Calculations on the reaction AsH3 → AsH2* + H* (with the H going to the surface's O, opening one of the surface's Si-O bonds) on amorphous SiO$_2$ with 4.1×10¹⁴ OH/cm² (1.45 nm² surface unit cell) with optB88-vdW//r2SCAN+rVV10 (remark: r2SCAN+rVV10 missed its lab check on barriers; one patch of a glass that a learned potential made; the slab has a lower form) yield an E$_a$ from the adsorbed state of 2.26 eV and a TS energy relative to separated reactants of 1.76 eV.